r²SCAN run on La2PdGe(100) surface (#11) finished: work function = 2.6 eV